Simulation summary

Within B3LYP-D4/C-PCM, the first intermediate in the aqueous oxidation of the Ge-Sn bond of GeF3-SnH3 (a cluster model of GeSn) by HO2⁻ (3 further explicit waters, etchant at 1 mol/L, multistep oxidation; at this point: adduct) is found to have a Ge-Sn distance (bond to the leaving group) of 2.653 Å, a Ge-O distance (new bond) of 2.174 Å and an angle between the new bond and the bond to the leaving group of 90 degrees.